Simulation summary

At the PET-OMat-S (machine-learned potential) level, WGeSi in #8 (remark: without LO-TO splitting) shows a maximum zone-center phonon frequency (no LO-TO splitting) of 394 cm-1.

At the DFT-PBEsol level, Ga2AlAs3 in P3m1 (+2.4% biaxial strain in the (0001) plane) shows an a of 4.092 Å, a unit cell dimension c of 19.56 Å, a theoretical density of 4.580 g/cm^3, an average nearest-neighbor distance of 2.470 Å, a shortest As–neighbor distance in the first coordination shell of 2.467 Å and an ε$_⊥$ (normal to the (0001) plane) of -0.945 %.

According to DFT (LDA), TiVGe$_4$ in #22 ((001) plane strained biaxially by -2.4%, remaining dimensions unchanged) (remark: doubtful) has an E$_{strained}$ − E$_{unstrained}$ of 15.72 meV/atom.

According to DFT-PBE, a 2D form of tin monosulfide has an E$_{vac}$ − E$_{CBM}$ of 3.1 eV.

At the PET-OMAD-S (machine-learned potential) level, In$_4$SbP$_3$ in #215 shows a formation enthalpy of -0.1 eV/atom.

At the EAM (force field) level, Mg$_7$Ta in #225 shows a bulk modulus B$_0$ of 50 GPa.

According to DFT-PBEsol, Ti$_2$WAl$_9$ in #123 (-1.6% uniaxial deformation along [001]) has a near-Fermi-level density of states (DOS, window half-width ≈ 0.4 eV) of 0.603 states/eV per atom.

According to rSCAN, WMoO$_6$ in #35 (-3% uniaxial deformation along [001]) has a calculated direct gap E$_g$,dir of 1.756 eV.